Simulation summary

formula & case & theory & remark & binding energy Eb referenced to an isolated H atom, positive for a bound state, for the Fermi level at the valence band maximum of amorphous InGaZnO₄ [eV] & energy required to remove the H atom to a free atom, with the Fermi level at midgap of amorphous InGaZnO₄ [eV] & energy gain on capture of a free H atom (positive if bound), Fermi level at the a-InGaZnO₄ conduction band minimum [eV] \\
\hline
Sn on Ga's site with added H near the interface of amorphous SiO2 on amorphous InGaZnO4 & 2.6 Å into the amorphous InGaZnO4 from interface 1 & DFT-r2SCAN & one site in one model; not checked against measurements & 4.28 & 3.52 & 2.77 \\